First-principles data

Within r²SCAN+U, F₁₁OV₄ [C2] is found to have an E above hull of 2 meV per atom and a density of 3.56 g/cm3.

Within r2SCAN, GdO₆PaRa₂ [Fm3̄m] is found to have an occupation n_5d per Gd atom of 1.3, a VBM-referenced center of mass of the occupied Gd 5d partial DOS of -2.51 eV, an occupation n_4f per Gd atom of 7.1, a VBM-referenced center of mass of the occupied Gd 4f partial DOS of -1.98 eV, an occupation n_6d per Pa atom of 1.8 and a VBM-referenced center of mass of the occupied Pa 6d partial DOS of -2.91 eV.

CoGeMn [P6̄2m] was studied in r2SCAN, where its stiffness coefficient c11 equals 239 GPa, its stiffness coefficient c12 equals 99.7 GPa, its stiffness coefficient c13 equals 122 GPa, its stiffness coefficient c33 equals 154 GPa and its stiffness coefficient c44 equals 81.2 GPa.

Within r2SCAN, Br₃I₃Mn₂ [Pm] is found to have a mean atomic spin moment of manganese including its induced spin density of 4.2 μB.

Within r2SCAN, Ba₄GaIr [C2/c] is found to have a density of states at the Fermi level with spin-orbit coupling of 0.43 per eV per atom.

Within r²SCAN+rVV10, C₆H₁₀N₂S₂ [C2/c] is found to have a stiffness coefficient c44 of 5.9 GPa, a stiffness coefficient c55 of 11.1 GPa, a stiffness coefficient c66 of 6.7 GPa, a stiffness coefficient c15 of -4.6 GPa, a stiffness coefficient c25 of -1.1 GPa and a stiffness coefficient c35 of -2.7 GPa.

Na2HPO3 [P21/c] was studied in r2SCAN, where its hole eff. mass (b direction) equals 11 m_0, its hole mass 18° off the a-axis equals 14 m_0 and its hole eff. mass (18° from ab-plane normal) equals 26 m_0.

Within r2SCAN, Al₂Hf₂Zr [P4/mbm] is found to have a reflectivity for light of wavelength 450 nm of 42 %, a reflectivity for light of wavelength 550 nm of 42 %, a reflectivity for light of wavelength 633 nm of 46 % and a reflectivity for light of wavelength 650 nm of 46 %.

AgAlSnSe4 [Imma] was studied in r²SCAN shifted to the HSE06 gap, where its computed onset energy in excess of the band gap Eg equals 0.16 eV, its absorption threshold for vertical transitions at α = 10 μm⁻¹ equals 1.89 eV, its direct absorption coefficient at 589 nm equals 11 per μm and its η_max of an ideal 0.5 μm thick solar cell (direct transitions only) equals 17.8 %.

Within r2SCAN, Er₃Pt [Pnma] is found to have a net spin magnetic moment with spin-orbit coupling, excluding 4f moments of 0.45 μB per formula unit.

Cu₃Hf₃Ti₂ [Immm] was studied in r2SCAN, where its mean atomic volume equals 17 Å3/atom.

Ra₃Se₇U [Imm2] was studied in r²SCAN+rVV10, where its mean atomic volume equals 33 Å3/atom.